With HSE06@PBE, we obtain for Zr5SiN8 (space group R-3m) a calculated energy band gap of 2.01 eV.